Simulation summary

Task: estimate the r²SCAN result for a Ga atom (bonded to 4 O at 1.78 to 1.90 Å) in InGaZnO4 in the amorphous state (pristine, quenched model 3) (remark: such values missed their lab check; a learned potential made the glass).
Answer: nuclear quadrupole coupling constant C_Q of ⁷¹Ga 16.9 MHz and η (EFG) 0.20